Compound & Symmetry & Case & Functional & E_vac − E_VBM [eV] \\
\hline
(112̄0)-oriented YCuS₂ surface & No. 156 & slab thickness = 7.7 Å & DFT-PBEsol & 4.51 \\